First-principles data

compound, case, method, remark, ⁷³Ge hyperfine principal value A1 (ordered by increasing magnitude) [MHz], ⁷³Ge A-tensor principal component (second largest in magnitude) [MHz], principal component of A(⁷³Ge) with the largest absolute value [MHz]
germanium, "platinum substitutional, at the measured lattice, charge -1, spin 1/2, about Cs symmetry, nucleus: Ge with 4 Ge at 2.45 Å, 6.26 Å from the atom with the most spin, mean of 2 alike", HSE06, "sensitive to the k-mesh; rough, as it's sensitive to the k-mesh; the isotropic part lacks core polarization", -5.46, -5.55, -7.46